Crystal	Space group	System	Theory	Remark	Result
MnSeF	P3m1	sheet, 4-layer-thick film	LDA+U	-	net magnetic moment μ 1.36 Bohr magnetons per atom
PbBi3Fe3TiO12	P1	-	r2SCAN	not the ground state	maximum site-projected spin moment 3.856 μB
GeCu2O4	Fddd	Ta_Ge, 1/4 substitution	LAK	not the ground state	calculated maximum gap around the Fermi energy 0.923 eV; calculated energy of the lowest unoccupied state relative to the highest occupied state 0.000 eV
ZrNbW4	F-43m	Sc_Zr, 1/4 substitution	PBEsol	-	substitutional energy 0.14 eV
WTiMo2S8	Imm2	V_Mo^{0}, 24-atom host supercell, chemical potentials taken from the elemental phases	HSE06+D3(BJ)	doubtful: it includes the strain energy of another functional's geometry	defect formation enthalpy ΔH_f 7.04 eV
(111)-oriented Ti3Te surface	Pm-3m	14.1-Å-thick slab	WC	-	density of electronic states g(E) within roughly 0.2 eV on either side of the Fermi level 1.256 states/eV per atom
Sc4CoPd2Zn	R-3m	neutral Co vacancy, 32-atom cell, from the pure elements	r2SCAN+rVV10	-	defect formation enthalpy ΔH_f 0.79 eV
Pt2CuAl3	P-4m2	-	vdW-DF2	-	density of electronic states g(E) within roughly 0.4 eV on either side of the Fermi level 0.383 states/eV per atom